α-germanium(II) telluride
functional: PBEsol
lowest q = 0 optical phonon frequency ν_opt (minus sign if imaginary): 74.81 cm^-1
average κ_L at 300 K: 4.181 W/m-K
lattice thermal conductivity κ_⊥ (normal to c) at 300 K: 4.411 W/m-K
c-axis phonon thermal conductivity κ_ph at T = 300 K: 3.720 W/m-K
isotropic average of the lattice thermal conductivity tensor at 300 K in the absence of isotopic disorder: 4.281 W/m-K
lab value: thermal conductivity 7 W/(m K) (300 K), thermal conductivity 4.4 W/(m K), thermal conductivity 3 W/(m K) (300 K, lattice part)

BaMg2P2O8 [P-3]
functional: PBEsol
G_VRH: 23.95 GPa
VRH-averaged elastic modulus E: 64.72 GPa
C11: 110.7 GPa
C12: 57.63 GPa
C13: 53.58 GPa

rhombohedral AlAs4In4Sb [R3m], [1-100], [11-20] shear strain component = +2.25%
functional: PBEsol
lowest q = 0 optical phonon frequency ν_opt (minus sign if imaginary): 29.97 cm^-1

monoclinic Ga2STe2 [Cc]
functional: r²SCAN
volume per atom: 29.3 Å³/atom

tetragonal AgNiPtW [I-4m2]
functional: r²SCAN+rVV10
volume per atom: 14.3 Å³/atom

D022 Ni3V [I4/mmm], [100], [001] shear strain component = +2.25%
functional: r²SCAN
average distance from each atom to its closest neighbor: 2.466 Å
shortest Ni–X distance (X in the first shell): 2.465 Å
maximum distance from Ni to its first-shell neighbors: 2.523 Å

Au4Mg3In5 [P-43m]
functional: HSE06
computed bandgap: 0.00 eV

cubic Ba2O6PbZr [Fm-3m], uniaxially strained by +1% along [111]
functional: HSE06
computed direct band gap: 3.838 eV